Calculated properties

O diffusion along the Σ5 (210)[001] symmetric tilt grain boundary in fcc Au | r2SCAN meta-GGA (remark: this method missed its lab check) | segregation energy relative to the most stable site in bulk Au (negative = favourable): -0.54 eV